DFT results

orthorhombic Sc$_2$YN$_3$ (space group Immm) by r²SCAN (remark: doubtful) -> CBM effective mass 0.23 m0
TiPdSi2 (space group Pmc21), (010) surface, 14.3 Å film by optB88-vdW -> DOS within ~0.2 eV of E$_F$ 0.571 states/eV per atom
trigonal TiSSe (space group P3m1), substitutional Br on the Se site (site 3 of 3), 1 in every 12 substituted by PET-OMat-S (machine-learned potential) (remark: doubtful: it includes the strain energy of another functional's geometry) -> substitution energy E$_{sub}$ -0.57 eV
φ-In$_2$Ag (space group I4/mcm) by LDA -> DOS within ~0.2 eV of E$_F$ 0.422 states/eV per atom
α-aluminum(III) oxide, (0001) facet, 4.3-Å-thick slab by r²SCAN+D4 -> theoretical energy gap 4.07 eV [experiment: bulk Al2O3 (α, R-3c): band gap = 8.8 eV (300 K)]
rhombohedral Ti$_2$N$_2$ClBr (space group R3m), atomically thin sheet, layer count 1 by LDA -> formation enthalpy -2.00 eV atom⁻¹
monoclinic AlScGa$_2$In$_4$N$_8$ (space group C2) by LDA -> CBM effective mass 0.16 m0
CoSBr, atomically thin sheet by GGA-PBE -> work function φ 5.72 eV
hexagonal CuBi (space group P6$_3$/mmc), neutral Bi antisite on the Cu site, 32-atom cell, Bi-rich growth conditions by GGA-PBEsol (remark: doubtful: it includes the strain energy of another functional's geometry) -> defect formation enthalpy ΔH$_f$ 1.54 eV
trigonal Al$_3$CuIr (space group P3m1) by LDA (remark: doubtful: it includes the strain energy of another functional's geometry) -> formation enthalpy -0.59 eV atom⁻¹
GaS, As substituting for S in a sheet, under +1.2% of biaxial strain in its plane, 12.5% As by AM05 (remark: doubtful) -> CBM depth below vacuum 5.44 eV
Sr2MgB2S6 (space group C2/m), (100) surface, 4.8 Å film by GGA-PBE (remark: doubtful: it includes the strain energy of another functional's geometry) -> γ$_{surf}$ 0.54 J/m²